DFT results

When a nanosheet of WMoS₄ (Pmma, no. 51) (4L) is calculated with PBE+D3(BJ), the mean nearest-neighbour distance is 2.403 Å, the out-of-plane distance between the outermost atoms is 21.45 Å and the mean layer spacing is 6.103 Å.
We ran DFT-PBE on the (010) surface of Mg2Cd3SeTe4 (Cm) (4.6 Å film) and found that its mean nearest-neighbour distance is 2.686 Å, its separation of the film's two opposite outermost atomic planes is 3.063 Å and its minimum distance between any two atoms is 2.515 Å.
When the (112̄0) surface plane of lanthanum oxyselenide (La₂O₂Se) (P3̄m1, no. 164) (4.0 Å slab) is calculated with DFT-PBEsol, the mean nearest-neighbour distance is 2.362 Å, the separation of the film's two opposite outermost atomic planes is 2.323 Å and the minimum distance between any two atoms is 2.194 Å.
When the (001) surface plane of molybdenum (Mo) (Im3̄m, no. 229) (9.5 Å slab) is calculated with DFT-PBE, the mean nearest-neighbour distance is 2.644 Å, the separation of the film's two opposite outermost atomic planes is 7.575 Å and the minimum distance between any two atoms is 2.621 Å.
We ran PBE+D3(BJ) on a nanosheet of 2H-tantalum(IV) sulfide (P6₃/mmc, no. 194) (1L) and found that its mean nearest-neighbour distance is 2.472 Å, its out-of-plane distance between the outermost atoms is 3.136 Å and its unit-cell edge length a is 3.311 Å.
When the (112̄0) surface plane of ScGa₃C₃ (P6̄m2, no. 187) (3.4 Å slab) is calculated with DFT-r2SCAN, the mean nearest-neighbour distance is 1.978 Å, the separation of the film's two opposite outermost atomic planes is 2.099 Å and the minimum distance between any two atoms is 1.927 Å.
We ran DFT-PBEsol on a nanosheet of Fe₂SeS and found that its mean nearest-neighbour distance is 2.175 Å, its out-of-plane distance between the outermost atoms is 2.786 Å, its unit-cell edge length a is 5.065 Å, its b-axis length is 5.069 Å, its average bond length from S to its 4 closest atoms is 2.140 Å and its average bond length from Se to its 4 closest atoms is 2.281 Å.
We ran DFT (LDA) on a slab cut parallel to the (112̄0) plane of antimony arsenide (SbAs) (approx. thickness 10 Å, Sn instead of the outermost Sb) and found that its mean nearest-neighbour distance is 2.725 Å, its out-of-plane distance between the outermost atoms is 7.889 Å and its substituent–host nearest-neighbor distance in the film is 2.745 Å.
We ran DFT-PBEsol on the (010) surface plane of ScAlN₂ (C2/m, no. 12) (7.6 Å slab) and found that its mean nearest-neighbour distance is 2.019 Å, its separation of the film's two opposite outermost atomic planes is 6.066 Å and its minimum distance between any two atoms is 1.920 Å.
When the (0001) surface plane of titanium monocarbide (TiC) (P6₃/mmc, no. 194) (12.9 Å slab) is calculated with DFT-PBE, the mean nearest-neighbour distance is 2.081 Å, the separation of the film's two opposite outermost atomic planes is 10.65 Å and the minimum distance between any two atoms is 2.070 Å.
When the (111) surface plane of CaF2-type platinum dialuminide (13.6 Å slab) is calculated with DFT-PBEsol, the mean nearest-neighbour distance is 2.519 Å, the separation of the film's two opposite outermost atomic planes is 11.39 Å and the minimum distance between any two atoms is 2.484 Å.
We ran DFT-PBE on the (100) surface plane of Cu₃Sn (Pmmn, no. 59) (8.7 Å slab) and found that its mean nearest-neighbour distance is 2.639 Å, its separation of the film's two opposite outermost atomic planes is 6.941 Å and its minimum distance between any two atoms is 2.592 Å.